With r2SCAN+rVV10//rev-vdW-DF2, we obtain for *SiHBr → *SiH + *Br on C54-TiSi2(111) (Si-terminated) (remark: not checked against measurements) a reaction energy relative to isolated adsorbed species, without coadsorbate interactions of 0.12 eV.

Calculations on atomic H adsorbed on bare Ge(100), with buckled dimers (p(2×2)) (coverage 0.78 per nm²) with rev-vdW-DF2//r2SCAN+rVV10 (remark: the same calculation in r2SCAN+rVV10 missed its lab check) yield an adsorption energy E_ads (negative = exothermic) of -2.57 eV and a binding energy relative to ½ H2 (negative = more stable than ½ H2) of -0.14 eV.

With harmonic transition-state theory on RPBE//rev-vdW-DF2, we obtain for the reaction NiCp2* → Ni(cyclo[CCHCHCHCH])(Cp)* + H* on Ni/Si-terminated NiSi(111) precovered with 1.3 (Cp) per nm² (surface cell area 1.54 nm²) (remark: any barrier to entering the layer is left out; may be too fast, as any rise to the separated fragments isn't counted) a base-10 logarithm of the reaction probability per incident gas molecule at 300 °C, if not blocked by the layer of -9.7.

With r2SCAN+rVV10, we obtain for a freestanding (110)-oriented tetragonal HfO2 (P42/nmc) thin film with a thickness of 6 cation layers (Miller indices based on a 3.6 × 3.6 × 5.2 Å unit cell, in-plane lattice constants relaxed with symmetry imposed, areas taken before relaxation, unpassivated) (remark: not checked against measurements; keeps its phase only while its symmetry is held) a lower principal in-plane strain from the bulk's lattice (positive if tensile) of -2.27 %, a higher principal in-plane strain from the bulk's lattice (positive if tensile) of -0.83 % and an energy gained by relaxing the in-plane lattice of 26.2 meV per cation.

With harmonic transition-state theory on RPBE//rev-vdW-DF2, we obtain for the surface reaction Mo(NH2)Cl3(ads) + H(ads) → Mo(NH2)Cl2(ads) + HCl(ads) on Mo/N-terminated β-Mo2N(001) (remark: the program warned about an electronic state; only an estimate, as no saddle converged) a log₁₀(k_1/s⁻¹), forward step, per site with θ = 1 for each adsorbed reactant, T = 200 °C of -14.7, a log₁₀(k_1/s⁻¹), forward step, per site with θ = 1 for each adsorbed reactant, T = 300 °C of -9.7, a log₁₀(k_1/s⁻¹), forward step, per site with θ = 1 for each adsorbed reactant, T = 400 °C of -6.2 and a log₁₀(k_−1/s⁻¹), reverse step, per site with θ = 1 for each reacting adsorbate, T = 300 °C of 6.1.

Calculations on the gas-phase dissociative ionization e⁻ + Rh(NH2)(chd) → Rh(NH2)⁺ + chd + 2 e⁻ (chd: 1,3-cyclohexadiene) with r2SCAN-D4//ωB97X-D3(BJ) (remark: not checked against measurements) yield a thermochemical onset at 0 K of 10.69 eV.

With ωB97M-V//ωB97X-D3(BJ), we obtain for the gas-phase reaction FeO(OH)2⁻ → Fe(OH)2 + O⁻ (remark: not checked against measurements; unsure, as CCSD(T) disagrees; the double hybrid and the other functionals disagree) a 0 K dissociation energy of 3.87 eV.

With transition-state theory on HSE06-D3(BJ)//r2SCAN+rVV10, we obtain for the reaction Ge2H6(g) → Ge2H5* + H* (dissociative adsorption) at two bonded surface atoms (bare Si and bare Si) on otherwise H-saturated Si(110) (1.25 nm² surface cell) (remark: r2SCAN+rVV10 missed its lab check on barriers) a log10 k_ads→TS (k in s⁻¹) at 800 °C of 11.0 and a log10 k_ads→TS (k in s⁻¹) at 1000 °C of 11.3.